Calculated properties

Crystal  Space group  Method  Remark  Computed E_gap [eV]
ScSbFe2O6  R3  PBEsol+DMFT  not the ground state  1.97